| compound | system | functional | remark | stable charge with the Fermi level at the VBM of β-Ga2O3 [e] | stable charge with the Fermi level at the CBM of β-Ga2O3 [e] |
|---|---|---|---|---|---|
| interstitial H near the interface of amorphous Al2O3 on β-Ga2O3(-201) | 1.1 Å into the amorphous Al2O3 from interface 2, bonded to 1 O at charge +1, bonded to 1 Ga at charge -1 | r2SCAN meta-GGA | one site in one model; shallow levels aren't counted | 1 | -1 |